H-terminated Si(110) (one H per top-layer Si atom), reaction Si2H6 → SiH2(SiH3)* + H* (opening one of the surface's Si-Si bonds), surface cell area 1.25 nm²
functional: r²SCAN+rVV10
Si-Si distance at the transition state (a bond that the reaction forms): 2.45 Å
H-Si distance at the transition state (a bond that the reaction forms): 1.80 Å
Si-H distance at the transition state (a bond that the reaction breaks): 1.95 Å
Si-Si distance at the transition state (a bond that the reaction breaks): 2.50 Å
lower bound on the transition state's imaginary frequency: 640 cm-1